Relaxed structures from a DFT study of HI adsorbed on Ru(0001) precovered with 2.9 CH2CHCH2 per nm²

They can include metastable forms and reference structures, such as a clean host or a free molecule. Learned potentials proposed many of the starting structures, and made any amorphous part.

A slab (C9H16IRu64), relaxed in rev-vdW-DF2 with the first 32 atoms held:
90
Lattice="10.8425 0 0 -5.4212 9.3898 0 0 0 22.5" pbc="T T F"
Ru 0 1.565 6
Ru 2.711 1.565 6
Ru 5.421 1.565 6
Ru 8.132 1.565 6
Ru -1.355 3.912 6
Ru 1.355 3.912 6
Ru 4.066 3.912 6
Ru 6.777 3.912 6
Ru -2.711 6.26 6
Ru 0 6.26 6
Ru 2.711 6.26 6
Ru 5.421 6.26 6
Ru -4.066 8.607 6
Ru -1.355 8.607 6
Ru 1.355 8.607 6
Ru 4.066 8.607 6
Ru 1.355 0.783 8.138
Ru 4.066 0.783 8.138
Ru 6.777 0.783 8.138
Ru 9.487 0.783 8.138
Ru 0 3.13 8.138
Ru 2.711 3.13 8.138
Ru 5.421 3.13 8.138
Ru 8.132 3.13 8.138
Ru -1.355 5.477 8.138
Ru 1.355 5.477 8.138
Ru 4.066 5.477 8.138
Ru 6.777 5.477 8.138
Ru -2.711 7.825 8.138
Ru 0 7.825 8.138
Ru 2.711 7.825 8.138
Ru 5.421 7.825 8.138
Ru 5.429 6.264 10.248
Ru 0.007 1.562 10.27
Ru 2.72 1.567 10.257
Ru 5.427 1.565 10.261
Ru 8.137 1.561 10.263
Ru -1.355 3.908 10.287
Ru 1.36 3.92 10.275
Ru 4.079 3.905 10.296
Ru 6.784 3.902 10.271
Ru -2.71 6.264 10.263
Ru 0.012 6.258 10.254
Ru 2.719 6.256 10.253
Ru -4.061 8.611 10.271
Ru -1.359 8.612 10.269
Ru 1.368 8.608 10.281
Ru 4.074 8.601 10.27
Ru 1.345 0.767 12.304
Ru 6.79 0.779 12.307
Ru 9.504 0.792 12.304
Ru 0.004 3.144 12.342
Ru 2.71 3.145 12.345
Ru -1.341 5.494 12.3
Ru 1.335 5.503 12.313
Ru 4.053 5.49 12.309
Ru 6.793 5.498 12.298
Ru 0.026 7.807 12.297
Ru 4.097 0.779 12.363
Ru 8.154 3.132 12.392
Ru 5.443 3.189 12.377
Ru -2.67 7.823 12.411
Ru 2.697 7.833 12.408
Ru 5.42 7.841 12.369
C 3.814 7.2 14.43
C 4.038 0.505 14.497
C 6.858 2.697 14.46
C 5.704 3.565 14.494
H 3.803 6.094 14.538
C 5.108 7.849 14.507
C -2.488 8.949 14.494
H 6.677 1.62 14.617
C 8.213 3.154 14.562
C -2.299 7.535 14.555
C 2.566 7.875 14.593
I 1.345 3.515 14.712
H -3.488 9.341 14.729
H 5.928 4.607 14.778
H -1.286 7.184 14.796
H 4.983 0.084 14.871
H 8.95 2.429 14.92
H 1.706 7.286 14.923
H 5.076 8.871 14.915
H 3.805 1.466 14.967
H 4.805 3.189 14.991
H 8.368 4.168 14.951
H -3.082 6.913 14.993
H 5.89 7.243 14.977
H 2.607 8.889 15.006
H 1.458 2.083 15.761

A slab (C9H16IRu64), relaxed in rev-vdW-DF2 with the first 32 atoms held:
90
Lattice="10.8425 0 0 -5.4212 9.3898 0 0 0 22.5" pbc="T T F"
Ru 0 1.565 6
Ru 2.711 1.565 6
Ru 5.421 1.565 6
Ru 8.132 1.565 6
Ru -1.355 3.912 6
Ru 1.355 3.912 6
Ru 4.066 3.912 6
Ru 6.777 3.912 6
Ru -2.711 6.26 6
Ru 0 6.26 6
Ru 2.711 6.26 6
Ru 5.421 6.26 6
Ru -4.066 8.607 6
Ru -1.355 8.607 6
Ru 1.355 8.607 6
Ru 4.066 8.607 6
Ru 1.355 0.783 8.138
Ru 4.066 0.783 8.138
Ru 6.777 0.783 8.138
Ru 9.487 0.783 8.138
Ru 0 3.13 8.138
Ru 2.711 3.13 8.138
Ru 5.421 3.13 8.138
Ru 8.132 3.13 8.138
Ru -1.355 5.477 8.138
Ru 1.355 5.477 8.138
Ru 4.066 5.477 8.138
Ru 6.777 5.477 8.138
Ru -2.711 7.825 8.138
Ru 0 7.825 8.138
Ru 2.711 7.825 8.138
Ru 5.421 7.825 8.138
Ru 2.713 6.253 10.247
Ru -0.006 1.571 10.266
Ru 2.72 1.572 10.264
Ru 5.421 1.554 10.266
Ru 8.134 1.562 10.276
Ru -1.352 3.917 10.255
Ru 1.351 3.897 10.291
Ru 4.072 3.922 10.276
Ru 6.789 3.901 10.288
Ru -2.705 6.257 10.261
Ru 0.006 6.26 10.262
Ru 5.423 6.256 10.257
Ru -4.057 8.595 10.256
Ru -1.35 8.607 10.277
Ru 1.361 8.607 10.268
Ru 4.067 8.602 10.275
Ru 4.051 0.732 12.346
Ru 1.332 0.795 12.35
Ru 6.773 0.804 12.312
Ru 9.466 0.776 12.318
Ru 5.418 3.135 12.344
Ru 2.719 3.16 12.342
Ru -1.379 5.502 12.325
Ru 1.379 5.479 12.308
Ru 4.094 5.515 12.312
Ru 6.749 5.502 12.3
Ru -2.678 7.82 12.344
Ru 5.42 7.813 12.341
Ru 8.115 3.143 12.396
Ru -0.011 3.161 12.372
Ru 0.013 7.836 12.376
Ru 2.723 7.827 12.39
C -2.647 9.229 14.186
C -5.161 9.3 14.164
C -1.502 3.998 14.32
H 5.663 8.174 14.332
H -1.515 5.127 14.351
C 1.461 7.126 14.407
H -2.681 8.113 14.39
C 1.53 0.534 14.462
C -0.215 3.368 14.514
H 1.47 6.013 14.472
C 0.186 7.779 14.534
H 10.212 0.373 14.621
C 8.069 3.376 14.556
C 2.721 7.783 14.562
H 3.664 0.251 14.697
I 4.078 3.583 14.704
H 7.246 4.035 14.847
H 0.579 4.013 14.904
H -0.632 7.172 14.936
H 3.562 7.171 14.9
H -0.263 2.406 15.035
H 0.227 8.787 14.967
H 2.684 8.786 15.004
H 1.563 1.453 15.051
H 8.075 2.413 15.079
H 3.968 2.156 15.785

A slab (C9H16IRu64), relaxed in rev-vdW-DF2 with the first 32 atoms held:
90
Lattice="10.8425 0 0 -5.4212 9.3898 0 0 0 22.5" pbc="T T F"
Ru 0 1.565 6
Ru 2.711 1.565 6
Ru 5.421 1.565 6
Ru 8.132 1.565 6
Ru -1.355 3.912 6
Ru 1.355 3.912 6
Ru 4.066 3.912 6
Ru 6.777 3.912 6
Ru -2.711 6.26 6
Ru 0 6.26 6
Ru 2.711 6.26 6
Ru 5.421 6.26 6
Ru -4.066 8.607 6
Ru -1.355 8.607 6
Ru 1.355 8.607 6
Ru 4.066 8.607 6
Ru 1.355 0.783 8.138
Ru 4.066 0.783 8.138
Ru 6.777 0.783 8.138
Ru 9.487 0.783 8.138
Ru 0 3.13 8.138
Ru 2.711 3.13 8.138
Ru 5.421 3.13 8.138
Ru 8.132 3.13 8.138
Ru -1.355 5.477 8.138
Ru 1.355 5.477 8.138
Ru 4.066 5.477 8.138
Ru 6.777 5.477 8.138
Ru -2.711 7.825 8.138
Ru 0 7.825 8.138
Ru 2.711 7.825 8.138
Ru 5.421 7.825 8.138
Ru -2.709 6.254 10.231
Ru 5.427 6.26 10.25
Ru 0.003 1.57 10.263
Ru 2.721 1.572 10.25
Ru 5.417 1.563 10.271
Ru 8.14 1.569 10.26
Ru -1.352 3.915 10.3
Ru 1.361 3.926 10.278
Ru 4.077 3.907 10.298
Ru 6.784 3.907 10.27
Ru 0.017 6.26 10.264
Ru 2.718 6.257 10.255
Ru -4.066 8.615 10.278
Ru -1.366 8.623 10.269
Ru 1.374 8.605 10.285
Ru 4.075 8.604 10.268
Ru 1.355 0.776 12.296
Ru 6.81 0.799 12.304
Ru 9.509 0.801 12.3
Ru 0.002 3.147 12.35
Ru 2.718 3.134 12.342
Ru -1.352 5.508 12.328
Ru 1.355 5.496 12.319
Ru 4.07 5.486 12.319
Ru 6.779 5.493 12.292
Ru 0.015 7.855 12.317
Ru 4.09 0.724 12.38
Ru 8.15 3.142 12.383
Ru 5.425 3.152 12.38
Ru -2.727 7.81 12.389
Ru 2.701 7.834 12.391
Ru 5.425 7.85 12.377
C -0.929 8.93 14.232
C -2.332 6.803 14.314
H -0.05 8.21 14.316
H 6.758 1.333 14.444
C 6.8 2.447 14.384
H -1.389 6.208 14.417
C 3.976 7.208 14.423
C 8.104 3.033 14.544
C 5.548 3.141 14.542
H 4.027 6.101 14.518
C 5.22 7.925 14.532
C -2.203 8.235 14.465
C 2.682 7.805 14.565
I 1.387 3.424 14.713
H -3.177 6.311 14.809
H 4.737 0.36 14.926
H 8.899 2.358 14.88
H 4.701 2.561 14.921
H 1.878 7.148 14.911
H 5.136 8.95 14.921
H 8.142 4.018 15.023
H 5.613 4.145 14.98
H 6.045 7.37 14.984
H -2.984 8.776 15.011
H 2.661 8.808 15.007
H 1.506 1.961 15.718

A slab (C9H16IRu64), relaxed in rev-vdW-DF2 with the first 32 atoms held:
90
Lattice="10.8425 0 0 -5.4212 9.3898 0 0 0 22.5" pbc="T T F"
Ru 0 1.565 6
Ru 2.711 1.565 6
Ru 5.421 1.565 6
Ru 8.132 1.565 6
Ru -1.355 3.912 6
Ru 1.355 3.912 6
Ru 4.066 3.912 6
Ru 6.777 3.912 6
Ru -2.711 6.26 6
Ru 0 6.26 6
Ru 2.711 6.26 6
Ru 5.421 6.26 6
Ru -4.066 8.607 6
Ru -1.355 8.607 6
Ru 1.355 8.607 6
Ru 4.066 8.607 6
Ru 1.355 0.783 8.138
Ru 4.066 0.783 8.138
Ru 6.777 0.783 8.138
Ru 9.487 0.783 8.138
Ru 0 3.13 8.138
Ru 2.711 3.13 8.138
Ru 5.421 3.13 8.138
Ru 8.132 3.13 8.138
Ru -1.355 5.477 8.138
Ru 1.355 5.477 8.138
Ru 4.066 5.477 8.138
Ru 6.777 5.477 8.138
Ru -2.711 7.825 8.138
Ru 0 7.825 8.138
Ru 2.711 7.825 8.138
Ru 5.421 7.825 8.138
Ru 2.71 6.252 10.25
Ru 0.008 1.568 10.274
Ru 2.719 1.565 10.258
Ru 5.424 1.559 10.274
Ru 8.134 1.562 10.265
Ru -1.351 3.914 10.257
Ru 1.352 3.903 10.292
Ru 4.071 3.92 10.274
Ru 6.788 3.901 10.289
Ru -2.702 6.269 10.267
Ru 0.005 6.264 10.255
Ru 5.42 6.26 10.251
Ru -4.053 8.609 10.267
Ru -1.35 8.609 10.269
Ru 1.359 8.601 10.27
Ru 4.065 8.605 10.271
Ru 4.08 0.763 12.308
Ru 6.779 0.802 12.307
Ru 9.477 0.78 12.3
Ru 5.419 3.137 12.347
Ru 2.714 3.154 12.344
Ru -1.354 5.498 12.321
Ru 1.383 5.486 12.309
Ru 4.089 5.505 12.309
Ru 6.744 5.496 12.293
Ru 5.395 7.813 12.297
Ru 1.337 0.775 12.361
Ru -0.013 3.14 12.367
Ru 8.116 3.146 12.395
Ru -2.744 7.804 12.403
Ru 2.73 7.825 12.411
Ru 0.016 7.855 12.369
C -1.5 4.006 14.31
H -1.442 5.135 14.333
C 1.401 0.563 14.504
C -0.252 3.312 14.512
C 8.04 3.453 14.547
C 1.659 7.29 14.457
C 0.376 7.971 14.5
C -2.917 9.02 14.476
H 1.644 6.192 14.595
C -3.084 7.603 14.553
C 2.92 7.942 14.593
H 3.511 0.034 14.671
I 4.083 3.506 14.719
H 7.248 4.157 14.819
H -4.087 7.247 14.826
H 0.456 0.152 14.886
H 1.635 1.542 14.93
H 0.578 3.911 14.903
H 3.772 7.345 14.931
H 0.437 9.008 14.865
H -0.349 2.338 15.003
H -2.285 7.012 15.003
H -0.417 7.408 15.004
H 2.912 8.973 14.963
H 7.991 2.502 15.089
H 4.037 2.073 15.765

A slab (C9H16IRu64), relaxed in rev-vdW-DF2 with the first 32 atoms held:
90
Lattice="10.8425 0 0 -5.4212 9.3898 0 0 0 22.5" pbc="T T F"
Ru 0 1.565 6
Ru 2.711 1.565 6
Ru 5.421 1.565 6
Ru 8.132 1.565 6
Ru -1.355 3.912 6
Ru 1.355 3.912 6
Ru 4.066 3.912 6
Ru 6.777 3.912 6
Ru -2.711 6.26 6
Ru 0 6.26 6
Ru 2.711 6.26 6
Ru 5.421 6.26 6
Ru -4.066 8.607 6
Ru -1.355 8.607 6
Ru 1.355 8.607 6
Ru 4.066 8.607 6
Ru 1.355 0.783 8.138
Ru 4.066 0.783 8.138
Ru 6.777 0.783 8.138
Ru 9.487 0.783 8.138
Ru 0 3.13 8.138
Ru 2.711 3.13 8.138
Ru 5.421 3.13 8.138
Ru 8.132 3.13 8.138
Ru -1.355 5.477 8.138
Ru 1.355 5.477 8.138
Ru 4.066 5.477 8.138
Ru 6.777 5.477 8.138
Ru -2.711 7.825 8.138
Ru 0 7.825 8.138
Ru 2.711 7.825 8.138
Ru 5.421 7.825 8.138
Ru 8.13 1.564 10.244
Ru 1.36 3.912 10.241
Ru 0.006 6.255 10.248
Ru -0.012 1.565 10.267
Ru 2.712 1.558 10.277
Ru 5.418 1.556 10.259
Ru -1.351 3.912 10.273
Ru 4.075 3.901 10.295
Ru 6.775 3.905 10.279
Ru 2.707 6.249 10.28
Ru 5.424 6.247 10.265
Ru -2.712 6.254 10.257
Ru -4.048 8.596 10.279
Ru -1.355 8.602 10.269
Ru 1.363 8.616 10.284
Ru 4.064 8.612 10.266
Ru 1.338 0.77 12.323
Ru 4.06 0.77 12.334
Ru 2.687 3.135 12.31
Ru 8.141 3.122 12.299
Ru 1.339 5.476 12.313
Ru 4.053 5.46 12.345
Ru 6.772 5.464 12.334
Ru 0.003 7.8 12.299
Ru 2.69 7.812 12.34
Ru 5.42 7.812 12.276
Ru 6.786 0.778 12.372
Ru 9.55 0.771 12.352
Ru 0.003 3.143 12.417
Ru 5.423 3.124 12.387
Ru -1.356 5.483 12.366
Ru -2.722 7.831 12.404
C -0.186 0.905 14.235
H 0.918 0.649 14.325
C -2.806 6.38 14.335
H 4.495 1.046 14.423
C 5.474 1.59 14.367
H 7.076 5.79 14.381
C 6.655 0.782 14.534
C -0.381 2.341 14.473
C 0.713 3.262 14.505
C -1.588 5.623 14.51
C 5.406 3.016 14.554
C -2.938 7.786 14.571
H 1.72 2.843 14.665
I 3.188 6.557 14.715
H 10.133 0.202 14.904
H -1.342 2.649 14.9
H 4.454 3.417 14.915
H -1.727 4.619 14.922
H -3.927 8.132 14.888
H 1.07 9.146 14.879
H 7.512 1.271 15.014
H 6.281 3.481 15.024
H 0.567 4.239 14.967
H -0.767 6.173 14.988
H -2.11 8.279 15.093
H 4.458 7.295 15.707
